| Formula | Symmetry | System | Theory | Remark | Result |
|---|---|---|---|---|---|
| CsLaTi2O6 | #123 | - | HSE06 | - | calculated band gap 3.88 eV |
| CuC2NH2Br | P-1 | - | HSE06 | - | calculated band gap 2.08 eV |
| BaScSn | P4/nmm | - | r²SCAN+rVV10 | - | formation energy -0.72 eV/atom |
| Rb2Te3 | Immm | - | r²SCAN+rVV10 | - | formation energy -0.87 eV/atom |
| Bi3GaTa11NbO36 | P1 | - | r²SCANh | - | net magnetic moment 0.00 μB/atom |
| LaPt3Au2 | #160 | - | LDA | - | shear modulus 67 GPa; Young's modulus 179 GPa |
| Pd4AgHg3 | #123 | - | r2SCAN | - | volume 17.1 Å³/atom |
| La2YMgSiN5 | #2 | - | r²SCAN+rVV10 | - | volume 13.8 Å³/atom |
| TlMo3Re3Te6Se2 | #146 | - | r²SCAN+rVV10 | - | formation energy -0.33 eV/atom |
| LiAlSi2As4 | #82 | - | an optimally tuned hybrid with spin-orbit coupling | - | calculated band gap 1.86 eV |
| Ti8NiIn3B12 | P-3 | - | r2SCAN | - | formation energy -0.85 eV/atom |
| Bi3Ga5O12 | P1 | - | r2SCAN | - | net magnetic moment 0.00 μB/atom |
| Sc3ZrP4 | Cmmm | (010) surface | RPBE | - | adsorption energy of whole H2O in RPBE -0.44 eV |
| PbGe5O12 (10-12) surface | #162 | - | HSE06, as a correction to r²SCAN | about 0.3 eV less on a face of like energy | ionisation energy by HSE06 9.15 eV; electron affinity by HSE06 7.04 eV |
| FeNiGa4 | #123 | - | r²SCAN+rVV10 | - | net magnetic moment 0.00 μB/atom |
| BAs3O6 | P-1 | - | HSEsol | - | formation energy -1.55 eV/atom |